Calculated properties

crystal; symmetry; system; theory; remark; result
gaseous SiMeF3; -; name: trifluoro(methyl)silane; B2GP-PLYP-D3(BJ)//ωB97X-D3(BJ); "not checked against measurements; the ion is at best metastable"; vertical electron detachment energy of the anion 1.55 eV
lutetium-doped GaN, hexagonal BN-like polymorph with planarity enforced, 8.33% cation-site doping; -; clamped to the wurtzite phase's (0001) plane at -2% biaxial strain, one quasi-random Ga44Lu4N48 cell; DFT (PBEsol); not checked against measurements; relative energy with respect to the wurtzite film 579.2 meV per formula unit
the gas-phase silylation CuCl + Si2H6 → Cu(SiH3) + SiH3Cl; -; -; ωB97M-V//ωB97X-D3(BJ); not checked against measurements; activation enthalpy ΔH‡ at 298 K for the singlet pathway from isolated reactants -21.5 kJ/mol
Si-N bond scission by aqueous HF in SiF3-NH2 (a model cluster for Si3N4); -; 3 further explicit waters, etchant at 1 mol/L, associative path; PBE0-D3(BJ)/SMD//B3LYP-D4; "this method missed its lab check; the change with temperature is unreliable; ωB97M-V's Si-N barriers are far below those from measured etch rates"; log₁₀(k_TST/s⁻¹) per bond (80 °C, [etchant] = 1 M) 2.3
Y-doped polar orthorhombic Hf0.5Zr0.5O2 (Pca2₁) with Y on 6.25% of cation sites and charge-compensating vacancies on 1.56% of O sites; -; (111) film at 0% biaxial strain, one quasi-random Hf15Zr15Y2O63 cell, single domain, axis 1 the long one and 3 along the polarization as counted from fluorite; DFT (LDA); not checked against measurements; "C11 395 GPa; C22 391 GPa; C33 382 GPa; C23 135 GPa; C13 133 GPa; C12 166 GPa"
substitutional carbon on the silicon site in the vicinity of the polar-face 4H-SiC/SiO2 interface; -; 0.8 Å into the 4H-SiC from interface 1, the Si face, (0001), of 4H-SiC against SiO2, at a site bonded to 3 C + 1 O; hybrid DFT (HSE06); one site in one model; "M_tot (spin) for charge state 0 0.00 μ_B; nearest-neighbor distance of the C atom, to O, charge state 0 1.436 Å; IAO charge of the C atom, charge state 0 0.28 e"
tetragonal (P4mm) BaTiO3(001) sandwiched between RuO2-terminated SrRuO3(001) electrodes under short-circuit conditions; -; 17 cation planes thick, ending in BaO, cubic perovskite SrRuO3 strained to fit the film, abrupt single-domain model, with Sr in place of all the outermost cations at its top interface, polarized away from the top interface, at the interface that the polarization points away from; r2SCAN+rVV10; not checked against measurements; "number of contacts per unit area between film O and electrode Ru atoms 6.4 per nm²; minimum O(film)–Ru(electrode) interatomic distance d_min 1.93 Å; avg. contact length, film O to electrode Ru 1.93 Å; number of contacts per unit area between film Sr and electrode O atoms 25.4 per nm²; minimum Sr(film)–O(electrode) interatomic distance d_min 2.83 Å; avg. contact length, film Sr to electrode O 2.83 Å"
amorphous TiO2 with 4.1 OH per 100 Å² of surface; -; "reaction C5H7O2* + H* → Hacac at a full inhibitor layer of acetylacetone (enol) (bound by Hacac + OH* → C5H7O2* + H2O; 2.0 per nm²), 1.46 nm² cell"; transition-state theory on ωB97M-V//r2SCAN+rVV10; "r2SCAN+rVV10 missed its lab check on layers' densities and losses; one patch of a glass that a learned potential made"; "Arrhenius activation energy for product desorption into the gas phase at 250 °C 1.60 eV; log10 of the desorption rate constant of the gaseous product in s⁻¹ at 250 °C 2.7"
single silver atom on the (0001) face of titanium; -; unreacted with the surface; r2SCAN+rVV10; "this method missed its lab check; the slab's magnetism may be an artefact"; energy required to remove the adatom from the surface to vacuum as a free atom 3.02 eV
Br atom loss from gaseous SeHBr to form SeH; -; -; PBE0-D3(BJ)//ωB97X-D3(BJ); not checked against measurements; bond strength (BDE, 0 K) 2.16 eV
HfCp(NMe2)3 adsorbed on Ir(111), with a quarter layer of O in fcc hollows (2×2); -; coverage 0.98 per nm², intact; rev-vdW-DF2; not checked against measurements; adsorption energy E_ads (negative = exothermic) -1.94 eV
clean Ge(001)-2×1; -; "reaction PH3(g) → PH2* + H* (dissociative adsorption; PH2 goes to the Si atom and H to the Ge atom) at the two atoms of one dimer (bare Ge and bare Si), 2.56 nm² cell"; r2SCAN+rVV10; -; "ZPE(TS) − ZPE(adsorbed state) -0.11 eV; ZPE correction to the apparent activation barrier, measured from the separated reactants -0.01 eV; zero-point correction to E_ads before reaction 0.10 eV; change in zero-point energy from the separated reactants to the product 0.05 eV"
non-crystalline Ga2O3; -; "O atom (bonded to 3 Ga; 2.59 Å from the defect) at an O vacancy (charge 0; the missing O was bonded to 2 Ga; nearest metals Ga at 1.3 Å, Ga at 1.6 Å, Ga at 3.0 Å, Ga at 3.5 Å and Ga at 3.7 Å)"; LAK on r2SCAN geometries; "such values missed their lab check; a learned potential made the glass; includes a lasting rearrangement of the glass"; ¹⁷O quadrupolar coupling constant C_Q 3.23 MHz
Mo Σ7 (321)[-111] symmetric tilt GB (bcc) containing Ti; -; most stable site, one solute atom per 0.93 nm²; DFT (r2SCAN); -; "distance from the Ti solute to the nearest Mo atom 2.74 Å; Bader charge of the Ti solute 1.22 e; V_Voronoi of the Ti solute 18.6 Å^3"
clean (111) surface of Pt; -; reaction Hf(NMe2)4 → Hf(NMe2)3* + NMe2* (dissociative adsorption), 1.07 nm² cell; RPBE//r2SCAN+rVV10; "not checked against measurements; its electronic state is in doubt"; "adsorption energy prior to reaction, negative for binding -0.20 eV; reaction energy relative to the separated reactants 0.83 eV; reaction energy for the lowest-energy site found, from separated reactants to product 0.21 eV"
elemental ruthenium (Ru); P63/mmc; substitutional Si solute on the Ru site at the (0001) deformation fault (I2); DFT (r2SCAN); -; "silicon Bader net charge at the nearest site to the fault plane 0.26 e; nearest-neighbour distance of Si at the site closest to the fault plane 2.676 Å; Bader charge of Si far from the fault 0.34 e; distance between Si and its closest neighboring atom, far from the fault 2.634 Å; relaxation volume Ω_rel in the bulk-like region distant from the fault -0.9 Å^3"
rupture of the Zr–N bond of ZrF3-NHZr(OH)3 (a molecular model of the oxidised surface of zirconium nitride) by the HF2⁻ anion in water; -; 3 further explicit waters, etchant at 1 mol/L, a path on which the metal first binds the new group; ωB97M-V/C-PCM//B3LYP-D4; "this method missed its lab check; includes the metal's uptake of water; the metal may hold too few waters; forms with a further bridge, which can be much lower, were left out"; relative Gibbs energy of the post-reaction complex (25 °C, separated reactants as zero) -365.3 kJ/mol
SiH2F2* → SiH2F* + F* on W(110); -; -; harmonic transition-state theory on optB88-vdW//rev-vdW-DF2; "the same calculation in rev-vdW-DF2 missed its lab check on barriers; it probably has a faster way to split"; "log10 of the rate constant of the forward reaction in s⁻¹ at 200 °C 8.0; log10 of the rate constant of the forward reaction in s⁻¹ at 300 °C 8.8; log10 of the rate constant of the forward reaction in s⁻¹ at 400 °C 9.3; log10 of the site-normalized backward rate constant in s⁻¹ at unit coverages, 300 °C 9.8; base-10 logarithm of the reactive sticking coefficient at 300 °C 0.0"
aqueous-phase attack of the OH⁻ ion that cleaves the Si–N bond of SiF3-N(SiH3)2 (a cluster representing silicon nitride); -; 3 further explicit waters, etchant at 1 mol/L, associative path; ωB97M-V/SMD//B3LYP-D4; this method missed its lab check; "Gibbs free energy of the reactant complex relative to the separated reactants at 25 °C 33.8 kJ/mol; ΔG for forming the first intermediate, an adduct, from the separate reactants at 25 °C -81.8 kJ/mol; ΔG‡(TS2) with respect to the separated reactants for Si–O bond formation at 25 °C -40.2 kJ/mol; second-intermediate free energy referenced to the free reactants (adduct, 25 °C) -44.5 kJ/mol; Gibbs free energy at 25 °C of the 3rd activated complex (Si-N bond scission plus 2 hydrogen transfers) minus that of the isolated reactants 3.5 kJ/mol; relative Gibbs energy of the post-reaction complex (25 °C, separated reactants as zero) -100.1 kJ/mol"
monoclinic hafnium(IV) oxide; P21/c; O–O complex (O(i)–O(i)), charge -2, C1 symmetry, atom: the other of the defect's two O, with 1 O and 4 Hf as neighbours; DFT (r2SCAN); -; "Einstein wavenumber ν̃_E in the stiffest direction with the remaining atoms held fixed 729 cm^-1; Einstein wavenumber along the intermediate principal axis (all other atoms fixed) 594 cm^-1; Einstein wavenumber along the softest principal axis (all other atoms fixed) 373 cm^-1"
La,Nb-codoped polar orthorhombic ZrO2 (Pca2₁) with 6.25% La and 6.25% Nb on the cation sites; -; (001) film at 0% biaxial strain, one quasi-random Zr28La2Nb2O64 cell; r2SCAN+rVV10; -; "effective coordination number of oxygen 3.3; average bond distance of O to its bonded neighbors 2.143 Å"
solute Zr atom at the [001] symmetric tilt CSL boundary Σ17(410) in fcc Cu; -; substituting for Cu 2.7 Å from the boundary plane, one solute atom per 0.79 nm²; DFT (r2SCAN); this method missed its lab check; impurity segregation energy with respect to the substitutional position in bulk Cu (negative = attractive) -0.40 eV
gaseous SnMe3F; -; name: fluorotrimethyltin; ωB97X-D3(BJ); -; ZPVE 3.005 eV
first transition state in the aqueous oxidation of the Si-Si bond of SiH(SiH3)2-SiH3 (a cluster model of silicon) by H2O2; -; "3 further explicit waters, etchant at 1 mol/L, multistep oxidation; at this point: Si-O forms and 2 H transfers"; B3LYP-D4/C-PCM; -; "d(Si–Si) for the bond to the leaving group 2.359 Å; magnitude of the imaginary vibrational frequency 359 cm^-1"